Simulation summary

r2SCAN meta-GGA gives tetragonal Fe4YSb2 [P4_2/mnm] an EFG Vzz (Y) of 0.68 ×10²¹ V/m², a ηQ(Y) of 0.06, an EFG Vzz (Fe) of 3.92 ×10²¹ V/m², a ηQ(Fe) of 0.17, an EFG Vzz (Sb) of 10.7 ×10²¹ V/m² and a ηQ(Sb) of 0.30.
r2SCAN meta-GGA predicts that Ti2Ni2Pt [P4/mbm] has a PDOS(EF) of titanium 3d orbitals per eV per atom of Ti of 0.75, a PDOS(EF) of nickel 3d orbitals per eV per atom of Ni of 0.30 and a PDOS(EF) of platinum 5d orbitals per eV per atom of Pt of 0.13.
r²SCAN + spin-orbit coupling predicts that monoclinic Fe2Se3 [C2/m] has a magnetocrystalline anisotropy constant of 0.68 MJ/m³ and a magnetocrystalline anisotropy (MCA) of 0.21 meV per magnetic atom.
r²SCAN+U predicts that monoclinic NbCoLaCaO6 [Pc] has a magnetic moment of 0.00 μB/atom.
r2SCAN meta-GGA predicts that Mg3IrPd2 [P4/mmm] has a shear modulus G of 51.4 GPa, a modulus of elasticity in tension of 135 GPa, a Poisson coefficient of 0.31, a mass density of 8.64 g/cc, an incompressibility K of 120 GPa and a universal anisotropy of 1.3.
HSE06 hybrid DFT predicts that monoclinic ZnLi2GeO4 [Pc] has a computed Eg^dir of 5.09 eV and a computed energy gap including spin-orbit interaction of 5.09 eV.
r2SCAN meta-GGA predicts that orthorhombic Au10Cu2Ca [Fmmm] has a mean Ca Bader volume of 13.7 Å3, a mean Cu Bader volume of 11.5 Å3 and a mean Au Bader volume of 19.7 Å3.
r2SCAN meta-GGA predicts that cubic Al2PtLi [Fm-3m] has a Li–Al nearest-neighbor distance of 2.62 angstrom and a Pt–Al nearest-neighbor distance of 2.62 angstrom.